Simulation summary

| Compound | System | Theory | Remark | Result |
|---|---|---|---|---|
| a-InZnO (In:Zn = 1:3) | O atom (bonded to 2 In and 2 Zn; 3.52 Å from the defect) at interstitial H (charge +1; as a hydroxyl; nearest metals Zn at 2.4 Å, Zn at 2.5 Å, Zn at 2.6 Å, In at 2.7 Å and Zn at 2.8 Å) | HSE06 on r2SCAN geometries | such values missed their lab check; a learned potential made the glass; includes a lasting rearrangement of the glass | oxygen-17 quadrupolar coupling C_Q 2.04 MHz |
| amorphous indium gallium zinc oxide with an atomic ratio of In:Ga:Zn = 1:1:2 | O atom (bonded to 1 In and 3 Zn at 1.97 to 2.25 Å), defect-free quenched configuration #3 | HSE06 on r2SCAN geometries | such values missed their lab check; a learned potential made the glass | oxygen-17 quadrupolar coupling C_Q -4.91 MHz |
| a-InGaZnO₄ (low density, 4.75 g/cc) | O atom (bonded to 1 In, 1 Ga and 1 Zn at 1.86 to 2.15 Å), defect-free quenched configuration #1 | r2SCAN with semicore states | such values missed their lab check; a learned potential made the glass | oxygen-17 quadrupolar coupling C_Q -2.25 MHz |
| amorphous indium gallium zinc oxide with an atomic ratio of In:Ga:Zn = 5:1:3 | O atom (bonded to 1 In, 1 Ga and 1 Zn at 1.77 to 2.09 Å), defect-free quenched configuration #2 | HSE06 on r2SCAN geometries | such values missed their lab check; a learned potential made the glass | oxygen-17 quadrupolar coupling C_Q 4.82 MHz |
| amorphous indium gallium zinc oxide with an atomic ratio of In:Ga:Zn = 2:2:1 | O atom (bonded to 3 In at 2.08 to 2.13 Å), defect-free quenched configuration #1 | r2SCAN with semicore states | such values missed their lab check; a learned potential made the glass | oxygen-17 quadrupolar coupling C_Q 5.21 MHz |
| amorphous indium gallium zinc oxide with an atomic ratio of In:Ga:Zn = 4:2:3 | O atom (bonded to 3 In and 1 Zn; 3.06 Å from the defect) at an O vacancy holding one H (charge -1; as H on metal; the missing O was bonded to 2 In and 2 Ga; nearest metals In at 1.5 Å, Zn at 1.7 Å, In at 2.3 Å, Ga at 2.8 Å and Ga at 3.7 Å) | HSE06 on r2SCAN geometries | such values missed their lab check; a learned potential made the glass; metals trap two of the electrons, and in HSE06 such forms are almost never as stable as charge +1 | oxygen-17 quadrupolar coupling C_Q 2.12 MHz |
| amorphous In-Ga-Zn oxide (In:Ga:Zn = 5:1:6) | O atom (bonded to 2 In, 1 Ga and 1 Zn; 2.96 Å from the defect) at interstitial H (charge -1; as H on metal; nearest metals Zn at 1.7 Å, Zn at 1.8 Å, Zn at 2.7 Å, Zn at 3.1 Å and Zn at 3.2 Å) | r2SCAN | such values missed their lab check; a learned potential made the glass; usually not the lowest form at this charge | oxygen-17 quadrupolar coupling C_Q -2.62 MHz; EFG asymmetry parameter η 0.50 |
| In₂O₃ in the amorphous phase | O atom (neighbours In at 2.08 Å (which has 4 O), In at 2.19 Å (4 O), In at 2.24 Å (5 O), In at 2.29 Å (7 O); 2.55 Å from the defect) at an O vacancy (charge 0; the missing O was bonded to 3 In; nearest metals In at 1.8 Å, In at 1.8 Å, In at 2.5 Å, In at 3.4 Å and In at 3.7 Å) | LAK on r2SCAN geometries | such values missed their lab check; a learned potential made the glass | oxygen-17 quadrupolar coupling C_Q -3.13 MHz; EFG asymmetry parameter η 0.53 |
| amorphous indium gallium zinc oxide with an atomic ratio of In:Ga:Zn = 1:3:2 | O atom (bonded to 1 In, 1 Ga and 2 Zn; to 1 In, 1 Ga and 1 Zn without the defect; 3.06 Å from the defect) at an O vacancy holding one H (charge -1; as H on metal; the missing O was bonded to 1 In and 2 Ga; nearest metals Ga at 1.5 Å, Ga at 1.7 Å, In at 2.7 Å, Zn at 3.1 Å and In at 3.5 Å) | HSE06 on r2SCAN geometries | such values missed their lab check; a learned potential made the glass; metals trap two of the electrons, and in HSE06 such forms are almost never as stable as charge +1 | oxygen-17 quadrupolar coupling C_Q -2.93 MHz |
| Ga₂O₃ in the amorphous phase | O atom (bonded to 3 Ga at 1.81 to 1.94 Å) (the higher in coupling of 2 such), defect-free quenched configuration #1 | r2SCAN with semicore states | such values missed their lab check; a learned potential made the glass | oxygen-17 quadrupolar coupling C_Q 5.83 MHz |
| amorphous indium gallium zinc oxide with an atomic ratio of In:Ga:Zn = 3:1:1 | O atom (bonded to 3 In and 1 Zn; 2.94 Å from the defect) at interstitial H (charge -1; as H on metal; nearest metals Zn at 1.6 Å, Zn at 1.7 Å, In at 2.6 Å, In at 2.7 Å and In at 3.5 Å) | HSE06 on r2SCAN geometries | such values missed their lab check; a learned potential made the glass; usually not the lowest form at this charge; includes a lasting rearrangement of the glass | oxygen-17 quadrupolar coupling C_Q 2.67 MHz |